We ran r²SCAN on Y6Zn23 (Fm-3m) and found that its spectral position of the reflectivity minimum is 490 nm and its reflectance R(λ_dip) is 56 %.
We ran r²SCAN on Ca2Pt3CuAs4 (No. 115) and found that its spectral position of the reflectivity minimum is 490 nm and its reflectance R(λ_dip) is 32 %.
We ran r²SCAN on ScRh3 (No. 139) and found that its spectral position of the reflectivity minimum is 400 nm and its reflectance R(λ_dip) is 55 %.
We ran r²SCAN on Y2Rh3PtGa4 (No. 115) and found that its spectral position of the reflectivity minimum is 570 nm and its reflectance R(λ_dip) is 49 %.
When Zr2GaTe (No. 63) is calculated with r²SCAN+rVV10, the spectral position of the reflectivity minimum is 410 nm and the reflectance R(λ_dip) is 40 %.
When CaCdPb (No. 189) is calculated with r²SCAN, the spectral position of the reflectivity minimum is 460 nm and the reflectance R(λ_dip) is 58 %.
We ran r²SCAN on LaGa2 (P6/mmm) and found that its spectral position of the reflectivity minimum is 570 nm and its reflectance R(λ_dip) is 42 %.
When Ba2RhIr (No. 160) is calculated with r²SCAN+rVV10, the spectral position of the reflectivity minimum is 630 nm and the reflectance R(λ_dip) is 37 %.
When Sr2Pt (No. 225) is calculated with r²SCAN, the spectral position of the reflectivity minimum is 410 nm and the reflectance R(λ_dip) is 14 %.
We ran r²SCAN on Y2Al2GeSi (Amm2) and found that its spectral position of the reflectivity minimum is 550 nm and its reflectance R(λ_dip) is 51 %.
We ran r²SCAN on Y3NiAl3Ge2 (No. 189) and found that its spectral position of the reflectivity minimum is 600 nm and its reflectance R(λ_dip) is 46 %.
We ran r²SCAN on YTiC2 (P63/mmc) and found that its spectral position of the reflectivity minimum is 480 nm and its reflectance R(λ_dip) is 26 %.
We ran r²SCAN on LaC2 (No. 15) and found that its spectral position of the reflectivity minimum is 440 nm and its reflectance R(λ_dip) is 6 %.
When YTiCo2 (No. 123) is calculated with r²SCAN, the spectral position of the reflectivity minimum is 660 nm and the reflectance R(λ_dip) is 51 %.
When CrMnAs (No. 216) is calculated with r²SCAN, the spectral position of the reflectivity minimum is 690 nm and the reflectance R(λ_dip) is 33 %.
We ran r²SCAN+rVV10 on Ga2SnSb (No. 122) and found that its spectral position of the reflectivity minimum is 710 nm and its reflectance R(λ_dip) is 26 %.